First-principles data

At the PBE+D3 level, MgZn5O6 in Cm (under uniaxial strain of +2.4% in the [100] direction, other dimensions fixed) shows a m_e* of 0.19 m_0.

According to GLLB-SC, MgV2O6 in C2/m (external pressure of 10 GPa) (remark: doubtful) has a m_e* of 2.40 m_0.